Calculated properties

Compound	Space group	System	Theory	Remark	E_form [eV]
CrN2	P63/mmc	neutral Cr vacancy, 54-atom cell, N-rich	r2SCAN	doubtful	5.25